Simulation summary

formula, case, method, remark, 298 K enthalpy referenced to the isolated reactants [kJ mol⁻¹]
intermediate of the gas-phase ligand exchange Ru(EtCp)2 + AlH3 → RuH(EtCp) + AlH2(EtCp), "singlet state, after bond formation but before bond cleavage", PW6B95-D3(BJ)//ωB97X-D3(BJ), not checked against measurements, -18.7
product complex of the gas-phase reaction CoCp2 + Si(NH2)4 → Co(NHSi(NH2)3)Cp + CpH, doublet; second reactant: a molecular model of an amino group; surface modeled: silicon nitride, PBE0-D3(BJ)//ωB97X-D3(BJ), not checked against measurements, 53.1